Formula & Space group & Case & Theory & Surface energy [J/m²] \\
\hline
Mg$_2$N$_2$Zn & I4/mmm, No. 139 & (110) surface, 11.1 Å thick & r²SCAN & 0.72 \\
AsBaBiCaCd & Cmc2$_1$, No. 36 & (100) surface, 4.6 Å thick & r²SCAN & 0.61 \\